When the (100) face of GaAsO4 in I4_1md is calculated with r2SCAN meta-GGA, the ionization energy is 8.14 eV.